Calculated properties

[r²SCAN molecular dynamics] (111)-oriented Si slab with one Si-H bond per top atom, to which 2.6 HCl per nm² is then added, recoil ejection of Cl from the surface, outward normal impulse on an outermost chlorine atom bound to 1 surface silicon atom, 1.15 nm² simulation cell at 0 K (remark: this method missed its lab check on differences between elements' cohesive energies; from the kinematics of one elastic head-on hit from behind, so not a sputtering threshold): minimum He ion energy needed to transfer the threshold recoil energy = 10.7 eV, minimum Ne ion energy needed to transfer the threshold recoil energy = 4.22 eV, minimum Ar ion energy needed to transfer the threshold recoil energy = 3.91 eV, minimum Kr ion energy needed to transfer the threshold recoil energy = 4.67 eV, minimum Xe ion energy needed to transfer the threshold recoil energy = 5.82 eV, knock-on threshold (incident electron energy) = 59.5 keV